Calculated properties

LiCrO2 in P2/c
functional: GGA-PBEsol
mean distance from the Cr site to its 4 nearest neighbours: 1.961 Å